## otherwise H-covered 4H-SiC(000-1) with bilayer steps, reaction N2(g) → N2* (addition to dangling bonds; one N atom bonds to each site) at two neighbouring atoms of a step's edge (bare Si and bare Si), 2.62 nm² cell
RPBE//r²SCAN+rVV10 results
remark: r2SCAN+rVV10 missed its lab check on barriers; a spin crossing wasn't calculated; its electronic state is in doubt
E$_{a}$ from the adsorbed state: 0.31 eV
reverse barrier: 0.39 eV
ΔE‡_overall, largest rise from any state to a subsequent one: 0.35 eV

## adsorbate-free NiAl(110), etch step HCl(g) → Cl (on 1 Al and 2 Ni) + H (on 1 Al and 1 Ni) (HCl breaking its H-Cl bond), 0.92 nm² cell
r²SCAN+rVV10 results
remark: not checked against measurements
E$_{a}$ from the adsorbed state: 0.14 eV
relative energy of the transition state, with the separated reactants as zero: -0.10 eV
reverse barrier: 1.29 eV